r²SCAN+D4 gives BiGeSe2I (C2/m) a crystallographic density Dx of 6.45 g/cm3 and a signed distance to the hull of all other phases (positive above) of 59 meV atom⁻¹. HSE06 hybrid DFT predicts that Li4Ca3Ge2N6 (C2/m) has a calculated VBM–CBM gap of 3.87 eV. r²SCANh gives Ca23PdSn4O32 (Cmmm) a total magnetic moment per atom of 0.00 Bohr magnetons per atom. r2SCAN meta-GGA gives Ni8Cu3ZnGa2Ge5 (Pm) a compression modulus of 154 GPa. DD-r²SCANH with spin-orbit coupling gives KAcO₂ (R3̄m) a calculated VBM–CBM gap of 5.70 eV. r2SCAN meta-GGA predicts that Na₃SrTaO₅ (P1̄) has a crystallographic density Dx of 5.18 g/cm3, a signed distance to the hull of all other phases (positive above) of 23 meV atom⁻¹ and a cohesive energy (E_coh) of 5.31 eV per atom. RPA, on RPBE's structures gives the (001) surface of Ti3Cu2ZnAl6 (P4/mmm) (sites: 1) a ΔE_H* (RPA) of -0.38 eV. r²SCAN+U predicts that Sr₂LaCuNi₂Te₂O₁₂ (P2₁) has a cell volume per atom of 12.7 Å^3/atom. r2SCAN meta-GGA predicts that Cu₃Al₂ (Cmcm) (slab: large) (remark: −1.23 eV on another face) has a DFT-r2SCAN adsorption energy of atomic chlorine of -0.94 eV. r2SCAN meta-GGA predicts that Sc₃O (R3̄m) has a cell volume per atom of 18.9 Å^3/atom. optB86b-vdW gives Cu2MgTe2 (R-3m) a total magnetic moment per atom of 0.00 Bohr magnetons per atom. optB86b-vdW predicts that Sb₁₅IF₄₈ (Cm) has a total magnetic moment per atom of 0.00 Bohr magnetons per atom.